## Hf2PtGa2 (P4/mbm)
DFT (r2SCAN) results
computed VBM–CBM gap: 0.00 eV